DFT-r2SCAN run on Os4 Ru4 Sn3 Ta4 Ti3 W12 in Cmmm finished: E_form = -0.28 eV/atom